DFT results

When monoclinic Np8CrS17 (space group C2/m) is calculated with DFT (r2SCAN), the heat of formation is -1.84 eV/atom.

When monoclinic KCON5 (space group P2_1/c) is calculated with DFT (r2SCAN), the heat of formation is -0.01 eV/atom.

We ran DFT (r2SCAN) on Ce6PSe3S2 (space group C2/m) and found that its heat of formation is -2.19 eV/atom.

When Er3NiSi3 (space group C2/m) is calculated with DFT (r2SCAN), the heat of formation is -0.89 eV/atom.

When monoclinic Cu3Pd4Fe2 (space group C2/m) is calculated with DFT (r2SCAN), the heat of formation is -0.12 eV/atom.

We ran DFT (r2SCAN) on tetragonal AlPd2La2 (space group P4/mbm) and found that its heat of formation is -0.79 eV/atom.

When monoclinic InRb2Cs3I6 (space group C2/m) is calculated with r²SCAN+rVV10, the heat of formation is -1.52 eV/atom.

When tetragonal In5Ag2 (space group I4/mmm) is calculated with DFT (r2SCAN), the heat of formation is 0.01 eV/atom.

When triclinic C10H17Cl5ORuS2 (space group P-1) is calculated with r²SCAN+rVV10, the heat of formation is -0.31 eV/atom.

We ran DFT (r2SCAN) on hexagonal PtMgY (space group P-62m) and found that its heat of formation is -1.01 eV/atom.

We ran DFT (r2SCAN) on trigonal AuPtRhBa6 (space group P-31c) and found that its heat of formation is -0.51 eV/atom.

We ran r²SCAN+rVV10 on trigonal Cu2AgK3Cl8 (space group P-3m1) and found that its heat of formation is -1.37 eV/atom.